Simulation summary

N on Si's site with added H near the interface of nitrided SiO2 on 4H-SiC(11-20), 2.3 Å into the 4H-SiC from interface 1
functional: HSE06
remark: one site in one model; the passivant doesn't stay bonded at the defect; its depth differs with its charge; this method missed its lab check
isotropic C-13 hyperfine coupling of the atom with the most spin (charge state +1): 176.5 MHz

interstitial C near the interface of Al2O3 on 4H-SiC(0001), 1.7 Å into the amorphous Al2O3 from interface 2, the C face, (000-1), of 4H-SiC against Al2O3, bonded to 1 Al + 2 O at charge 0, bonded to 2 Al + 1 O at charge -4
functional: HSE06
remark: one site in one model; involves a charge that breaks a bond of the interface's own; the defect moves or rebonds away from this site; this method missed its lab check
isotropic C-13 hyperfine coupling of the atom with the most spin (charge state -3): 31.3 MHz

carbon substituting for oxygen together with added hydrogen near the amorphous SiO2/amorphous InGaZnO4 interface, 6.7 Å into the a-InGaZnO4 from interface 2
functional: HSE06
remark: one site in one model; this method missed its lab check
isotropic C-13 hyperfine coupling of the atom with the most spin (charge state +4): 111.5 MHz

interstitial C near the interface of SiO2 on Si3N4, 1.3 Å into the amorphous SiO2 from interface 2, bonded to 1 N + 1 O + 1 Si at charge +2, bonded to 1 O + 2 Si at charge -2
functional: HSE06
remark: one site in one model; this method missed its lab check
isotropic C-13 hyperfine coupling of the atom with the most spin (charge state -1): 63.2 MHz